PBEsol + Landauer transport gives Cl substituting for Cu at the (211) twin boundary in θ-CuAl2 (segregant areal density 1.36 nm^-2) (remark: the same calculation in r2SCAN missed its lab check on pure metals' clean boundaries; may include another fault beside the boundary; may not be converged) a ΔRA relative to the clean boundary of 0.18 fΩ m², a specific resistance (resistance × area) of 1.05 fΩ m², a 1 − T̄ (T̄ = mean electron transmission probability) of 50.8 % and an area-normalised Landauer conductance, G/A of 0.4856 ×10¹⁵ S/m².

PBEsol predicts that the hop of a host Al atom into an adjacent Al vacancy in Al₃Y in P6₃/mmc, No. 194 (2.74 Å hop along (-0.43, -0.43, 0) in fractional coordinates) (remark: not checked against measurements) has an activation barrier for the jump of 0.52 eV.

binary-encounter-Bethe (BEB) theory on Hartree-Fock orbitals with an ωB97M-V threshold gives gaseous ScCl2(OMe) (name: dichloro(methoxo)scandium) (remark: not checked against measurements; Hartree-Fock's electronic state may differ from DFT's) a total electron-impact ionization cross section at 100 eV of 13.2 Å², a total electron-impact ionization cross section at 200 eV of 10.6 Å², a total electron-impact ionization cross section at 500 eV of 6.23 Å² and a total electron-impact ionization cross section at 1000 eV of 3.79 Å².

HSE06 predicts that Oᵢ in alpha-Al₂O₃ in R-3c, No. 167 (overall spin moment 0 μB when the defect charge is 0, 1 μB when it is -1) (remark: one charge is never the lowest (negative U)) has a mass-weighted structural difference ΔQ = (Σ mi ΔR_i²)^½ between charge states 0 and -1 of 2.78 amu^½ Å and a maximum displacement of any atom between the q = 0 and q = -1 geometries of 0.31 Å.

ωB97M-V//ωB97X-D3(BJ) predicts that gaseous Ga(allyl)Me⁻ (anion of: (allyl)(methyl)gallium) has a multiplicity of the electronic ground state of 1.

r2SCAN+rVV10//rev-vdW-DF2 predicts that Rh(C₂H₅) adsorbed on RhAl(110) exposing both Al and Rh atoms (remark: the same calculation in rev-vdW-DF2 missed its lab check) has a formation energy with Rh(s), CH₄(g) and H₂(g) as reference states of 1.92 eV.

PBEsol gives the band of the Si-O stretch of O bonded to Hf and Si (the higher in wavenumber of 2 such; one mode per cell) at the reacting site after the step O-H* + O-Hf(NEtMe)3* → (O)2Hf(NEtMe)2* + HNEtMe (earlier: Hf(NEtMe)4 binds at O-H and loses NEtMe as HNEtMe) on a-SiO₂ surface at a coverage of 4.1 OH/nm² (simulation cell of 1.5 nm²) (remark: such values missed their lab check in r2SCAN+rVV10; one small patch, and a learned potential made the glass; the product may have lower forms) a harmonic frequency of 1009 cm^-1.

transition-state theory on PBEsol gives a Mo monomer on Ru(10-10) (remark: the same calculation in r2SCAN+rVV10 missed its lab check on barriers) a rate constant k_hop(25 °C) per path, easiest direction of 660000 s⁻¹, a rate constant k_hop(100 °C) per path, easiest direction of 1.5e+07 s⁻¹, a rate constant k_hop(250 °C) per path, easiest direction of 5.2e+08 s⁻¹ and a rate constant k_hop(400 °C) per path, easiest direction of 3.8e+09 s⁻¹.